Relaxed structures from a DFT study of Cl substituting for Co at the coincidence interface of B20 CoSi(001) with bcc Ta(110)

They can include metastable forms and reference structures, such as a clean host or a free molecule. Learned potentials proposed many of the starting structures, and made any amorphous part.

A slab (ClCo71Si72Ta60, net moment 0.8 μB), relaxed in r2SCAN with the first 39 atoms held:
204
Lattice="8.7644 0 0 -4.3822 13.1466 0 0 0 33.8" pbc="T T F"
Ta 6.814 1.23 13.277
Ta -1.591 9.248 13.339
Ta 3.39 11.872 13.288
Ta 4.036 1.223 13.378
Ta 3.067 3.836 13.383
Ta 2.211 6.533 13.435
Ta 4.35 9.303 13.417
Ta 0.177 3.867 13.487
Ta -0.606 6.578 13.462
Ta 0.454 11.748 13.495
Ta -2.513 11.923 13.483
Ta 1.081 1.313 13.595
Ta 1.364 9.167 13.582
Ta 6.048 3.891 13.677
Ta 5.11 6.6 13.748
Si 2.817 10.682 15.446
Co 3.883 13.135 15.395
Si 2.891 2.192 15.513
Si 7.485 2.252 15.464
Co -0.564 8.584 15.537
Si -1.36 10.786 15.483
Co -0.665 13.049 15.486
Co -0.596 4.449 15.643
Co 3.928 4.419 15.566
Co 3.657 8.494 15.574
Si -1.608 6.481 15.715
Si 2.978 6.429 15.796
Si -2.849 8.643 15.81
Si 1.626 13.064 15.751
Co 5.139 2.089 16.113
Si 1.641 4.307 16.11
Co 5.041 10.828 16.141
Si -2.804 13.02 16.169
Si 1.542 8.58 16.307
Co 0.722 10.879 16.324
Co 0.769 2.182 16.38
Si 5.997 4.259 16.387
Co 0.708 6.452 16.391
Co 5.092 6.525 16.558
Cl 3.143 11.98 4.66
Ta 0.084 0.053 6.445
Ta 2.956 0.007 6.498
Ta 5.846 0.028 6.463
Ta 2.079 2.634 6.539
Ta 4.985 2.642 6.527
Ta -2.583 7.842 6.545
Ta 0.332 7.841 6.549
Ta -3.449 10.445 6.509
Ta 2.31 10.409 6.461
Ta -0.556 10.467 6.522
Ta -0.857 2.636 6.551
Ta 1.208 5.248 6.56
Ta 4.129 5.241 6.573
Ta -1.714 5.258 6.567
Ta 3.249 7.842 6.554
Ta 6.891 1.304 8.735
Ta -2.458 11.812 8.72
Ta 0.463 11.808 8.716
Ta 3.388 11.805 8.683
Ta 1.07 1.311 8.763
Ta 3.974 1.304 8.761
Ta 0.18 3.929 8.812
Ta 3.11 3.932 8.825
Ta 6.024 3.941 8.818
Ta -0.696 6.55 8.842
Ta 2.23 6.553 8.828
Ta 5.152 6.552 8.832
Ta -1.571 9.173 8.782
Ta 1.345 9.164 8.796
Ta 4.275 9.169 8.77
Ta 1.462 13.11 11.027
Ta 0.06 -0.001 11.054
Ta -0.857 2.605 11.084
Ta 2.063 2.582 11.119
Ta 1.203 5.244 11.138
Ta 3.255 7.881 11.145
Ta -3.454 10.502 11.08
Ta -0.532 10.514 11.067
Ta 2.364 10.48 11.098
Ta -1.44 13.103 11.068
Ta 5.008 2.633 11.152
Ta -1.72 5.212 11.213
Ta 4.153 5.277 11.201
Ta 6.151 7.828 11.159
Ta 0.334 7.886 11.157
Co 7.272 1.152 17.547
Co 2.925 1.186 17.607
Co -1.519 9.894 17.592
Co 2.903 9.937 17.633
Si 3.776 12.168 17.578
Si -0.595 3.413 17.742
Si 3.826 3.376 17.692
Si -0.618 7.78 17.745
Si -0.611 12.157 17.662
Co 2.901 5.479 17.78
Co -1.49 5.571 17.794
Si 3.768 7.795 17.815
Si 5.158 1.188 18.397
Si 5.133 9.98 18.429
Si 0.764 1.19 18.459
Si 0.743 9.975 18.483
Co -2.762 12.103 18.497
Co 1.661 12.098 18.535
Co 1.666 3.323 18.592
Co 6.014 3.323 18.581
Si 0.758 5.584 18.552
Si 5.145 5.581 18.622
Co 1.617 7.736 18.613
Co 6.027 7.739 18.662
Co -0.545 13.028 19.796
Co 3.817 13.03 19.777
Si 2.971 2.005 19.885
Si 7.338 2.006 19.869
Co 3.827 4.236 19.878
Co -0.544 4.252 19.882
Si 2.943 6.411 19.944
Co -0.569 8.681 19.863
Co 3.835 8.682 19.881
Si -1.445 10.803 19.86
Si 2.956 10.805 19.882
Si -1.419 6.424 19.964
Co 0.71 2.054 20.74
Si 1.594 4.201 20.733
Si 5.978 4.197 20.737
Si 1.575 8.616 20.732
Co 0.704 10.852 20.744
Co 5.093 10.86 20.749
Si -2.795 12.979 20.671
Si 1.586 12.984 20.681
Co 5.102 2.059 20.751
Co 0.716 6.463 20.799
Co 5.084 6.468 20.804
Si -2.804 8.626 20.751
Co 2.906 1.141 22.025
Co 7.29 1.145 22.025
Co -1.473 9.942 22.044
Co 2.897 9.939 22.044
Si -0.599 3.38 22.096
Si 3.781 3.379 22.1
Co -1.478 5.535 22.065
Co 2.906 5.531 22.064
Si -0.605 7.794 22.114
Si 3.774 7.793 22.116
Si -0.61 12.164 22.073
Si 3.771 12.166 22.08
Si 0.766 1.192 22.89
Si 5.153 1.195 22.895
Si 0.771 5.582 22.916
Si 5.151 5.589 22.922
Si 0.76 9.985 22.909
Si 5.141 9.986 22.904
Co -2.751 12.114 22.949
Co 1.633 3.335 22.962
Co 6.019 3.343 22.961
Co 1.635 7.742 22.967
Co 6.017 7.747 22.981
Co 1.628 12.116 22.955
Co -0.539 4.27 24.237
Co 3.841 4.271 24.239
Co 3.841 8.673 24.245
Co -0.562 13.035 24.233
Co 3.828 13.039 24.234
Si 2.943 2.023 24.301
Si 7.333 2.03 24.295
Si -1.427 6.424 24.311
Si 2.954 6.415 24.309
Co -0.536 8.671 24.257
Si -1.442 10.793 24.302
Si 2.934 10.815 24.331
Co 0.701 2.044 25.127
Co 5.078 2.077 25.106
Si 1.59 4.198 25.117
Si 5.971 4.222 25.108
Co 0.71 6.426 25.122
Co 5.086 6.449 25.132
Si -2.793 8.603 25.137
Si 1.603 8.585 25.101
Co 5.087 10.814 25.147
Si -2.821 12.977 25.122
Si 1.559 12.972 25.144
Co 0.698 10.861 25.181
Co 2.957 1.117 26.433
Co 7.275 1.105 26.393
Co -1.43 5.508 26.404
Co 2.953 5.497 26.405
Co -1.435 9.912 26.45
Co 2.922 9.908 26.429
Si -0.641 12.134 26.537
Si 3.727 12.12 26.637
Si -0.551 3.359 26.663
Si 3.835 3.375 26.691
Si -0.575 7.706 26.659
Si 3.826 7.739 26.695
Co 1.629 3.29 27.24
Co 6.038 3.348 27.234
Co 1.636 7.644 27.197
Si 0.769 9.742 27.216
Si 0.762 1.132 27.299
Si 5.177 1.247 27.28
Si 0.807 5.49 27.276
Si 5.187 5.524 27.288
Co 6.009 7.689 27.255
Si 5.153 9.881 27.312
Co -2.817 12.074 27.26

A slab (ClCo71Si72Ta60, net moment 0.7 μB), relaxed in r2SCAN with the first 39 atoms held:
204
Lattice="8.7644 0 0 -4.3822 13.1466 0 0 0 33.8" pbc="T T F"
Ta 6.814 1.23 13.277
Ta -1.591 9.248 13.339
Ta 3.39 11.872 13.288
Ta 4.036 1.223 13.378
Ta 3.067 3.836 13.383
Ta 2.211 6.533 13.435
Ta 4.35 9.303 13.417
Ta 0.177 3.867 13.487
Ta -0.606 6.578 13.462
Ta 0.454 11.748 13.495
Ta -2.513 11.923 13.483
Ta 1.081 1.313 13.595
Ta 1.364 9.167 13.582
Ta 6.048 3.891 13.677
Ta 5.11 6.6 13.748
Si 2.817 10.682 15.446
Co 3.883 13.135 15.395
Si 2.891 2.192 15.513
Si 7.485 2.252 15.464
Co -0.564 8.584 15.537
Si -1.36 10.786 15.483
Co -0.665 13.049 15.486
Co -0.596 4.449 15.643
Co 3.928 4.419 15.566
Co 3.657 8.494 15.574
Si -1.608 6.481 15.715
Si 2.978 6.429 15.796
Si -2.849 8.643 15.81
Si 1.626 13.064 15.751
Co 5.139 2.089 16.113
Si 1.641 4.307 16.11
Co 5.041 10.828 16.141
Si -2.804 13.02 16.169
Si 1.542 8.58 16.307
Co 0.722 10.879 16.324
Co 0.769 2.182 16.38
Si 5.997 4.259 16.387
Co 0.708 6.452 16.391
Co 5.092 6.525 16.558
Ta -0.846 2.618 6.53
Ta 2.088 2.629 6.533
Ta 5 2.623 6.531
Ta 1.207 5.245 6.548
Ta 0.322 7.849 6.54
Ta -2.589 7.856 6.545
Ta 3.244 7.857 6.549
Ta -3.473 10.48 6.512
Ta -0.552 10.478 6.516
Ta 2.38 10.5 6.518
Ta -4.352 13.118 6.504
Ta -1.419 13.131 6.51
Ta 1.497 13.141 6.5
Ta -1.716 5.246 6.554
Ta 4.13 5.24 6.558
Ta 1.063 1.302 8.744
Ta 6.898 1.306 8.749
Ta -2.45 11.814 8.743
Ta 0.468 11.802 8.738
Ta 3.978 1.299 8.764
Ta 0.182 3.928 8.794
Ta 3.11 3.935 8.812
Ta 6.023 3.94 8.811
Ta -0.698 6.549 8.825
Ta 2.227 6.555 8.811
Ta 5.152 6.55 8.82
Ta -1.571 9.176 8.78
Ta 1.354 9.173 8.77
Ta 4.276 9.166 8.78
Ta 3.396 11.804 8.751
Ta 1.461 13.112 11.041
Ta 0.066 0.011 11.067
Ta -0.854 2.618 11.086
Ta 2.064 2.586 11.112
Ta 5.007 2.639 11.148
Ta 1.203 5.245 11.127
Ta 3.254 7.87 11.148
Ta -3.452 10.501 11.089
Ta -0.535 10.509 11.072
Ta 2.36 10.469 11.108
Ta -1.434 13.107 11.076
Ta -1.719 5.216 11.205
Ta 4.151 5.276 11.195
Ta 6.152 7.824 11.152
Ta 0.334 7.882 11.151
Co 7.271 1.152 17.548
Co 2.925 1.186 17.607
Co -1.519 9.895 17.592
Co 2.903 9.938 17.633
Si 3.777 12.168 17.579
Si -0.595 3.412 17.743
Si 3.826 3.375 17.693
Si -0.618 7.78 17.744
Si -0.611 12.158 17.662
Co 2.901 5.479 17.779
Co -1.49 5.571 17.794
Si 3.768 7.796 17.814
Si 5.157 1.188 18.398
Si 5.133 9.981 18.43
Si 0.763 1.19 18.46
Si 0.743 9.975 18.484
Co -2.762 12.103 18.499
Co 1.661 12.099 18.536
Co 1.666 3.322 18.593
Co 6.014 3.323 18.581
Si 0.758 5.583 18.552
Si 5.145 5.581 18.621
Co 1.617 7.736 18.612
Co 6.028 7.739 18.662
Co -0.544 13.028 19.797
Co 3.816 13.03 19.779
Si 2.971 2.005 19.887
Si 7.338 2.006 19.871
Co 3.828 4.235 19.878
Co -0.544 4.251 19.882
Si 2.943 6.411 19.943
Co -0.568 8.682 19.861
Co 3.835 8.682 19.88
Si -1.445 10.804 19.862
Si 2.956 10.806 19.883
Si -1.419 6.423 19.963
Co 0.709 2.055 20.741
Si 1.593 4.201 20.734
Si 5.978 4.197 20.738
Si -2.803 8.627 20.75
Si 1.574 8.617 20.73
Co 0.703 10.854 20.746
Co 5.093 10.861 20.748
Si -2.796 12.979 20.673
Si 1.586 12.984 20.684
Co 5.102 2.059 20.754
Co 0.716 6.462 20.797
Co 5.085 6.468 20.803
Co 2.905 1.143 22.026
Co 7.287 1.145 22.028
Co -1.47 9.943 22.046
Co 2.893 9.94 22.043
Si -0.599 3.381 22.098
Si 3.781 3.379 22.102
Co -1.479 5.534 22.064
Co 2.905 5.531 22.062
Si -0.603 7.795 22.113
Si 3.772 7.791 22.108
Si -0.61 12.166 22.078
Si 3.769 12.165 22.083
Si 0.765 1.194 22.892
Si 5.152 1.197 22.9
Si 0.771 5.585 22.918
Si 5.152 5.591 22.921
Si 0.761 9.988 22.919
Si 5.144 9.988 22.9
Co -2.75 12.118 22.95
Co 1.633 3.337 22.965
Co 6.021 3.345 22.963
Co 1.633 7.74 22.961
Co 6.024 7.747 22.975
Co 1.624 12.112 22.971
Co -0.539 4.276 24.237
Co 3.84 4.275 24.238
Co 3.842 8.664 24.22
Co -0.563 13.037 24.236
Co 3.822 13.043 24.232
Si 2.942 2.026 24.305
Si 7.331 2.032 24.3
Si -1.425 6.429 24.312
Si 2.952 6.419 24.307
Co -0.524 8.674 24.258
Si -1.436 10.794 24.306
Si 2.932 10.81 24.328
Co 0.699 2.047 25.129
Co 5.077 2.084 25.105
Si 1.588 4.206 25.119
Si 5.973 4.23 25.11
Co 0.708 6.44 25.128
Co 5.088 6.45 25.127
Si -2.8 8.604 25.128
Si 1.606 8.587 25.103
Co 5.079 10.821 25.128
Si -2.829 12.979 25.123
Si 1.556 12.971 25.16
Co 0.698 10.863 25.251
Co 2.957 1.123 26.437
Co 7.271 1.107 26.401
Co -1.423 5.521 26.406
Co 2.954 5.504 26.401
Co -1.454 9.896 26.423
Co 2.936 9.891 26.395
Si -0.678 12.135 26.526
Si 3.699 12.097 26.644
Si -0.551 3.366 26.666
Si 3.836 3.384 26.691
Si -0.552 7.753 26.696
Si 3.832 7.75 26.677
Co 1.63 3.294 27.239
Co 6.039 3.359 27.233
Co 1.652 7.652 27.218
Co 6.013 7.692 27.248
Si 0.758 1.134 27.298
Si 5.17 1.266 27.284
Si 0.81 5.498 27.279
Si 5.192 5.532 27.288
Si 5.147 9.885 27.295
Co -2.833 12.073 27.255
Si 0.822 9.8 27.357
Cl 0.651 10.575 29.298
